Calculated properties

B4P3N (space group P-43m) / PBE / harmonic average of the effective mass of holes over crystal directions 0.281 mₑ / Voigt–Reuss–Hill shear modulus 182.2 GPa / VRH Young's modulus 412.3 GPa / highest zone-center phonon frequency of the computed cell 861.4 cm-1 / enthalpy of mixing ΔH_mix from the F-43m end members BN and BP 341.8 meV atom⁻¹
ZnSnO3 (space group C2/m) / PBEsol (remark: doubtful) / harmonic average of the effective mass of holes over crystal directions 3.823 mₑ
Bi2Te3 (space group R-3m), 2D form, 3L / PBE+D3(BJ) / harmonic average of the effective mass of holes over crystal directions 0.314 mₑ
Cu2WS2Se2 (space group Fmm2) / PBE+D3(BJ) / harmonic average of the effective mass of holes over crystal directions 0.700 mₑ / Voigt–Reuss–Hill shear modulus 21.88 GPa / VRH Young's modulus 53.54 GPa / isotropic Poisson ratio (VRH) 0.224